DFT results

Q: What does r2SCAN+rVV10 give for a V atom (in ClOV; bonded to O and Cl, and to 2 O of the surface) of the adsorbed product of the step O-VOCl2* + H → O-VOCl* + HCl (earlier: VOCl3 binds at O-H and loses Cl as HCl) on low-cristobalite SiO<sub>2</sub> (101) facet terminated by single silanols at 4.9/nm² (coverage = 0.61/nm2) (remark: the product may have lower forms)?
A: The bond distance R(V–O) is 1.59 Å, the bond distance R(V–Cl) is 2.22 Å, the length of the shortest bond from vanadium to surface oxygen is 1.81 Å, the maximum V–O bond distance to the substrate is 2.06 Å and the height above the topmost non-hydrogen atom of the adsorbate-free surface is 0.9 Å.